Calculated properties

r2SCAN+D3(BJ) predicts that trigonal Sc2B (space group P-3m1, #164) (on the lattice of Sc2C) has an avg. NN distance rNN of 2.352 angstrom and a mean B-site bond distance (CN = 6) of 2.352 angstrom.
HSE06 hybrid DFT predicts that φ-AgIn2 (-4.5% biaxial strain in the (110) plane, other dimensions held) has a theoretical energy band gap of 0.00 eV. In experiments on unstrained AgIn2 (C16, I4/mcm), the band gap is 0 eV (a metal, no gap).